{"compound": "MgCu3O4", "space_group": "Cmmm, no. 65", "method": "DFT (r2SCAN)", "remark": "doubtful: the cell's symmetry or starting geometry may have kept it from a lower structure", "mean interatomic distance between copper and its 6 nearest neighbouring atoms [angstrom]": 2.179}